r2SCAN with half a core hole predicts that the mean spectrum of 8 random O atoms in a-InGaZnO$_4$ (cooling rate 270 K/ps) (melt-quench model no. 2, without defects, 1 eV smearing, energy calibration from the experimental ZnO peak position) (remark: such values missed their lab check; a learned potential made the glass) has a rising-edge energy at 0.25 Mb in the O K-edge absorption spectrum of 531.67 eV, a center of gravity of the O K-edge absorption from 528 to 548 eV of 538.83 eV, an O K-edge XANES peak energy (peak 1 of 2) of 535.3 eV and a position of the 2nd of 2 oxygen K-edge absorption peaks of 538.1 eV.